First-principles data

Calculations on Al(N(CH3)2)(dmap) adsorbed on Al/Cu-terminated η2-CuAl(001) (axes b < c < a) (dmap: 1-dimethylamino-2-propoxide) with rev-vdW-DF2 yield a shortest adsorbate-surface Al-Al bond length of 2.48 Å, a shortest O–Al bond length between adsorbate and surface of 1.93 Å, a shortest N–Al bond length between adsorbate and surface of 2.09 Å, an adsorbate C–C bond length of 1.52 Å, a length of the Al–O bond in the adsorbed state of 1.86 Å and a length of the C–O bond in the adsorbed state of 1.45 Å.